Computed values

Formula & System & Method & Remark & Atoms-in-molecules (AIM) charge on C in the ground state [e] & Bader atomic charge q(C) in the core-hole final state, hole charge counted [e] & Gain in QTAIM electron population of the adsorbate due to the core hole (exaggerates the charge transfer) & Highest minus lowest initial-state C 1s core-level shift (CLS) among like atoms [eV] \\
\hline
amorphous SiO$_{2}$ with a surface OH density of 4.1 nm⁻² & C atom (in C6H16NSi; bonded to 3 H and C; one of 4 alike) of reacted SiH3(NiPr2) (split into C6H16NSi (on O) and H (on Si)), coverage = 0.69/nm2 & r2SCAN on r2SCAN+rVV10 geometries & one small patch, and a learned potential made the glass; the surface is metastable, as it has a lower form; other products may be lower & 0.04 & -1.10 & 0.05 & 0.32 \\